DFT results

At the Stillinger-Weber (force field) level, Hg3ZnS2Se2 [P3m1] shows a modulus of rigidity (Hill average) of 23.96 GPa, a modulus of elasticity (Hill average) of 64.03 GPa, an elastic constant C11 of 98.77 GPa, an elastic constant C12 of 51.26 GPa, an elastic constant C13 of 45.29 GPa and an elastic constant C33 of 104.6 GPa.